Computed values

LiNb2S4 (R-3m) by r2SCAN+rVV10 -> magnetic moment 0.00 μB per atom